r2SCAN on HSE06 geometries predicts that the Mg–Zr complex (Mg_Al–Zr_Al) in w-aluminum nitride (charge -1, spin 1/2, about Cs symmetry, nucleus: Zr with 5 N at 1.99 to 2.73 Å, part of the defect and with the most spin) (remark: hardly checked against measurements for such a metal; the orbital term is left out, and may be large; the isotropic part lacks core polarization; in a test radical the isotropic part was over 25% off the all-electron value) has a ⁹¹Zr anisotropic hyperfine coupling constant b (A∥ = a + 2b) of 17.0 MHz. DD-PBE0 on HSE06 geometries gives the Si–Y complex (Si_Zr–Y_Zr) in monoclinic zirconia (charge 0, spin 1/2, about C1 symmetry, nucleus: Zr with 7 O at 2.05 to 2.27 Å, 2.27 Å from the atom with the most spin) (remark: a lower, rearranged state exists; the isotropic part lacks core polarization) a ⁹¹Zr anisotropic hyperfine coupling constant b (A∥ = a + 2b) of 0.39 MHz. PBEsol on HSE06 geometries predicts that C on O's site next to F on O's site in HfZrO4 in Pc (polar orthorhombic phase, Hf and Zr in alternate (001) planes, charge -2, spin 1/2, on the O site with 1 Hf and 2 Zr at a mean 2.11 Å and the O site with 2 Hf and 2 Zr at a mean 2.19 Å, about C1 symmetry, nucleus: Zr with 7 O at 2.08 to 2.22 Å, 3.31 Å from the atom with the most spin) (remark: hardly checked against measurements for such a metal; the orbital term is left out, and may be large; the isotropic part lacks core polarization) has a ⁹¹Zr anisotropic hyperfine coupling constant b (A∥ = a + 2b) of -5.48 MHz.